{"formula": "Ag2ZnBr4", "sg": "Fd-3m", "xc": "r2SCAN+rVV10, at 300 K with vibrations", "phonon-corrected volume V at 300 K from the r2SCAN meta-GGA [Å^3/atom]": 26.37}